Calculations on a surface Br atom (bonded to Mo of the adsorbate; 2.5 Å above the adsorbate-free surface's top heavy atom) beside reacted MoO2Cl2 (turned into BrCl2MoO2 (with Br from the slab, on Si)) on Si(100)-(2×1) with the dangling bond of every dimer atom saturated by one Br (adsorbate coverage of 0.85 per nm²) with r2SCAN+rVV10 (remark: other products may be lower) yield a bond length Br-Mo (to the adsorbate) of 2.41 Å.